DFT results

Crystal; Case; Functional; Remark; Shortest distance from the molecule's Cl to the surface's Mo [Å]; Shortest distance from the molecule's Mo to an inhibitor's S [Å]; Height of the precursor's Mo above the undisturbed layer's top heavy atom [Å]; Net Bader charge of the adsorbed molecule [e]
bare Mo(110) surface; "MoCl5 adsorbed on a full inhibitor layer of ethanethiol (bound by EtSH → C2H5S* + ½ H2; 5.9 per nm²), less one molecule per cell,, 1.54 nm² cell"; r²SCAN+rVV10; the inhibitors move aside, over an unknown barrier; 2.41; 2.47; -1.9; -1.71